Simulation summary

MnVBr4 (manganese vanadium bromide) in P2/m was studied in r2SCAN+U+rVV10 shifted to the HSE06 gap, where its refractive index in the long-wavelength limit equals 1.96, its high-frequency dielectric constant ε_∞ equals 3.84, its 589 nm refractive index equals 2.00, its Δn (long-wavelength limit) equals 0.059, its birefringence at a wavelength of 589 nm equals 0.068 and its Abbe coefficient equals 30.
the Nb-Ni-Cu compound Nb2NiCu in P4/mmm was studied in r2SCAN, where its λ_dip (reflectance) equals 500 nm and its reflectance R(λ_dip) equals 49 %.
Within r2SCAN, Ca2AuAs (calcium gold arsenide) in Fm-3m is found to have a per-atom electron population of the occupied Au(5d) states of 9.9, a centre of gravity of the occupied Au 5d states with respect to the top of the valence band of -4.67 eV, a per-atom electron population of the occupied As(4s) states of 1.8, a centre of gravity of the occupied As 4s states with respect to the top of the valence band of -10.62 eV, a per-atom electron population of the occupied As(4p) states of 4.7 and a centre of gravity of the occupied As 4p states with respect to the top of the valence band of -2.39 eV.
Within r2SCAN, CaRh3GaSi (calcium rhodium gallium silicide) in P-6m2 is found to have a spectral width of the indefinite-permittivity range of 0.00 eV and an average interband contribution to Im(ε) in the 800–2500 nm range of 26.
the U-Ir-Ga compound UIrGa5 in P4/mmm was studied in r2SCAN, where its ε′(633 nm) equals 4.4 and its imaginary part of the dielectric function at 633 nm equals 23.
Within r2SCAN, Sc2PTe in P6_3/mmc is found to have a Bader partial charge averaged over Sc sites of 1.63 e, a Bader partial charge averaged over P sites of -1.96 e and a Bader partial charge averaged over Te sites of -1.30 e.
Within r2SCAN+rVV10, W3Te2Se2S2 in P3m1 is found to have an E_above_hull of 81 meV atom⁻¹, a cohesive energy of 5.11 eV/atom, a mass per unit volume of 8.66 g/cm³ and a formation energy per atom including spin-orbit coupling of -0.441 eV/atom.
Within r2SCAN, the Sc-Ag-Zn-Ga compound Sc4AgZn2Ga in R-3m is found to have a color coordinate L* of 74, an a* coordinate in CIELAB color space of 2, a yellowness (b*) of 0.00 and a CIELAB chroma C* of 2.
Within r2SCAN + spin-orbit coupling, NH4N2SO2F5 in P2_1/m is found to have a SOC-induced valence-band spin splitting of 0.00 meV, a k-linear spin-splitting coefficient of the valence band of 0.00 eV Å, a conduction band spin-splitting energy of 0.00 meV and a spin-splitting coefficient α for conduction electrons of 0.00 eV Å.
Within r2SCAN+U+rVV10, TlMoH2Cl8 in P-1 is found to have a V_zz(Tl) of 1.49 ×10²¹ V/m², an EFG asymmetry (Tl) of 0.60, a V_zz(Mo) of 11.0 ×10²¹ V/m², an EFG asymmetry (Mo) of 0.30, a magnitude of C_Q(Mo) of 5.83 MHz and a highest Mo NQR frequency of 1.72 MHz.
the La-Mg-Cu compound LaMg8Cu4 in I4/mmm was studied in r2SCAN, where its unscreened plasma energy of the conduction electrons equals 4.12 eV, its smallest eigenvalue of the unscreened plasma frequency tensor equals 3.98 eV, its lowest plasmon energy ħω_pl equals 11.49 eV, its plasmonic figure of merit −ε′/ε″ at 633 nm equals 0.75, its solar energy absorption of an opaque layer equals 27 % and its visible light transmission (VLT) through a 10 nm film equals 26 %.
Within r2SCAN+rVV10, BaBiAuSe3 (barium bismuth gold selenide) in P2_1/m is found to have a CBM effective mass of 0.39 m0.